DFT results

RPBE//rev-vdW-DF2 gives breakdown of RuCl(CO)$_{2}$ already adsorbed on ruthenium (0001) into RuCl(CO)* and CO* (remark: this method puts whole depositions too far uphill) a ΔE$_{r}$ (each adsorbed species calculated separately) of -0.57 eV.